Computed values

transition-state theory on rev-vdW-DF2//r2SCAN+rVV10 (no better than guessing on published processes) run on bare Cu(111) versus amorphous SiO2 with 4.1 OH per nm², initial uptake of methoxo(methyl)bis(methylcyclopentadienyl)hafnium after the inhibitor (dimethylamino)trimethylsilane (100 Pa; a full layer wherever it stays), precursor at 10 Pa (remark: this method missed its lab check on sticking probabilities; first steps on ideal surfaces, not a film's selectivity; one patch of a glass that a learned potential made; the limits are for a further step that takes 1 s or no time; the reference surface relaxed to a lower form; the slab has a lower form; this approach missed its lab check on selectivity; uptake on Cu(111) may be too high; uptake on SiO2 is rough) finished: lower limit of log10 of the uptake rate on Cu(111) over that on SiO2 (150 °C) = 29.7, lower limit of log10 of the uptake rate on Cu(111) over that on SiO2 (250 °C) = 24.3, upper limit of log10 of the uptake rate on Cu(111) over that on SiO2 (150 °C) = 38.0, upper limit of log10 of the uptake rate on Cu(111) over that on SiO2 (250 °C) = 31.0